Computed values

According to r2SCAN+rVV10, SrPo (Fm-3m) has a formation enthalpy of -1.76 eV atom⁻¹.
According to DFT-r2SCAN, Mn4RhSb4 (P63/mmc) has a formation enthalpy of -0.25 eV atom⁻¹.
According to r2SCAN+U, BeVF4 (Cmcm) has a formation enthalpy of -3.22 eV atom⁻¹.
At the HSE06+D3 level, CaSnCl4 (C2/m) shows a formation enthalpy of -1.88 eV atom⁻¹.
At the DFT-r2SCAN level, KLiTe (P4/nmm) shows a formation enthalpy of -1.27 eV atom⁻¹.
According to DFT-r2SCAN, NaBaSF (P4/nmm) has a formation enthalpy of -2.63 eV atom⁻¹.
According to HSEsol, CuGaGeS4 (I-4) has a formation enthalpy of -0.60 eV atom⁻¹.
According to DFT-PBE, VSO3 (Pnma) has a formation enthalpy of -1.31 eV atom⁻¹.
At the DFT-HSE06 level, Ra2ThO4 (Pbam) shows a formation enthalpy of -3.07 eV atom⁻¹.
According to DFT-r2SCAN, Mn2Ni3AuIn2 (P-4m2) has a formation enthalpy of -0.19 eV atom⁻¹.
According to DFT-r2SCAN, LuB3O6 (Pca21) has a formation enthalpy of -2.91 eV atom⁻¹.
According to DFT-r2SCAN, Li3Ba2TaN4 (C2/c) has a formation enthalpy of -1.03 eV atom⁻¹.
At the r2SCAN+U level, Mn2TeO6 (P21/c) shows a formation enthalpy of -1.66 eV atom⁻¹.
According to DFT-r2SCAN, monoclinic lead chromate has a formation enthalpy of -1.76 eV atom⁻¹. As measured, it has a formation enthalpy of -910 kJ/mol (298 K).
At the DFT-r2SCAN level, Fe3Os2 (R-3m) shows a formation enthalpy of 0.15 eV atom⁻¹.
At the DFT-r2SCAN level, MgPtCd4 (F-43m) shows a formation enthalpy of -0.01 eV atom⁻¹.